When the reaction O-H* + HfCpCl3 → O-Hf(C5H5)Cl2* + HCl (HfCpCl3 = trichloro(cyclopentadienyl)hafnium) at a full inhibitor layer of bis(dimethylamino)dimethylsilane (bound by SiMe2(NMe2)2 + H* → SiC4H12N* + C2H7N; 1.7 per nm²) on amorphous HfO2 surface with an OH density of 6.7 nm⁻² (1.19 nm² cell) is calculated with r²SCAN+rVV10 (remark: not checked against measurements; from a constrained structure, not a true saddle; one patch of a glass that a learned potential made; the top may be a constrained point on the way into the layer), the apparent barrier (transition state vs. separated reactants) is -0.23 eV and the increase in TS energy caused by the inhibitor, relative to the uninhibited surface, each at its best site is 0.98 eV.
We ran r²SCAN+rVV10 on the reaction O-[C3H9Si]* + HfCl4 → O-HfCl3* + [C3H9Si]Cl at a full inhibitor layer of (dimethylamino)trimethylsilane (bound by SiMe3(NMe2) → SiC3H9* + C2H6N*; 0.7 per nm²) on dehydrated amorphous SiO2 with 1.4 free OH groups per nm² and strained, exposed Si atoms (1.45 nm² cell) (remark: not checked against measurements; one patch of a glass that a learned potential made; the slab has a lower form) and found that its apparent barrier (transition state vs. separated reactants) is 1.22 eV, its activation energy from the adsorbed state is 2.19 eV, its reaction energy to the adsorbed products, relative to the separated reactants is 0.35 eV and its ΔE_r for non-interacting reactants going to non-interacting products is 0.08 eV.
When the reaction Ru(EtCp)2 → C14H17Ru* + H* (by C-H scission; Ru(EtCp)2 = bis(ethylcyclopentadienyl)ruthenium) at a full inhibitor layer of phenylphosphonic acid (bound by PhPO3H2 → PC6H6O3* + ½ H2; 1.9 per nm²), less one molecule per cell, on clean (0001) surface of ruthenium (1.57 nm² cell) is calculated with r²SCAN+rVV10, the reacting C-H distance at the transition state is 1.45 angstrom, the reacting H-Ru distance at the transition state is 1.66 angstrom and the reacting C-Ru distance at the transition state is 2.18 angstrom.
We ran transition-state theory on rev-vdW-DF2//r²SCAN+rVV10 on trihydrido(trimethylamine)aluminium adsorbed on a full inhibitor layer of aniline (bound by aniline → C6H6N* + ½ H2; 4.5 per nm²) on pristine TiN(100) (1.78 nm² cell, gas at 10 Pa) (remark: not checked against measurements; its electronic state is in doubt; with estimated vibrations) and found that its log10 θ_eq of the intact molecule at 250 °C, neglecting reactions is -10.2.
When the reaction RuO4 → RuO3* + O* at a full inhibitor layer of 1-octanethiol (bound by OctSH → C8H17S* + ½ H2; 6.1 per nm²) on clean (111) surface of copper (1.48 nm² cell) is calculated with r²SCAN+rVV10 (remark: not checked against measurements), the reaction energy to the adsorbed products, relative to the separated reactants is -0.94 eV.